First-principles data

HfC (hafnium carbide) [Fm-3m], Pd in solid solution, chemical-potential range limited by precipitation of the pure elements or by vacancies forming spontaneously, without other compounds as competing phases / r2SCAN meta-GGA (remark: this method missed its lab check) / equilibrium activation energy of diffusion by C vacancies, from its most stable site (Hf-rich): 3.59 eV / equilibrium activation energy of diffusion by C vacancies, from its most stable site (C-rich): 5.78 eV